Computed values

crystal & space group & system & functional & remark & result & experiment \\
\hline
AuO$_2$Rh & P6$_3$/mmc, no. 194 & - & r2SCAN & - & cell volume per atom 12.7 A^3/atom & - \\
Al$_2$MoTi$_3$ & P4/mmm, no. 123 & - & PBEsol & doubtful & ρλ product along [001] 26.46 10⁻¹⁶ Ω m² & - \\
GeSi8C & R3m & - & r2SCAN & - & cell volume per atom 18.4 A^3/atom & - \\
BrCl$_2$Ga & C2/m, no. 12 & - & PET-OMAD-S+D3(BJ) (machine-learned potential) & - & softest optical mode frequency at q = 0 (negative if unstable) 30.09 cm^-1 & - \\
Sc$_2$Y & R$\bar{3}$m, no. 166 & - & HSE06 & - & density of states N(E) averaged over approximately E$_F$ ± 0.2 eV 1.508 states/eV per atom; ⟨v$_F$⟩ 2.321 10⁵ m/s & - \\
NbRh5 & Cmmm & +2.4% biaxial strain in the (001) plane, other dimensions held & HISS & - & density of states N(E) averaged over approximately E$_F$ ± 0.2 eV 0.451 states/eV per atom; E$_{strain}$ 31.03 meV atom⁻¹; mean biaxial stress (tension positive) 13.98 GPa & - \\
chalcopyrite CuInS2 & I-42d & - & r2SCAN & - & softest optical mode frequency at q = 0 (negative if unstable) 71.90 cm^-1; average lattice thermal conductivity at 300 K 9.197 W m-1 K-1; 300 K lattice thermal conductivity (LTC) transverse to the c axis 9.076 W m-1 K-1; lattice thermal conductivity parallel to c (300 K) 9.438 W m-1 K-1; average lattice thermal conductivity of the isotopically pure crystal at 300 K 9.234 W m-1 K-1 & thermal conductivity 0.037 W/(cm K) (chalcopyrite) \\
S$_3$Se$_3$Sn$_2$Zr & P3m1, no. 156 & under biaxial strain of +0.5% in the (0001) plane & HSE06+D3(BJ) & without LO-TO splitting & highest-frequency Γ mode without LO–TO splitting 344 cm^-1 & - \\